Calculated properties

Within DFT (r2SCAN), Ca3AlO in Pm-3m is found to have an enthalpy of formation of -1.40 eV atom⁻¹.

Within r2SCAN+rVV10, CaHf2N3 in P-3m1 is found to have an enthalpy of formation of -1.96 eV atom⁻¹.

ZnBeS2 in R3m was studied in DFT (r2SCAN), where its enthalpy of formation equals -1.05 eV atom⁻¹.

Within r2SCAN+rVV10, ScSiTe in P4/nmm is found to have an enthalpy of formation of -0.81 eV atom⁻¹.